* In2GaTe2S (space group P4mm): vdW-DF-C09 mean atomic volume 28.6 Å³/atom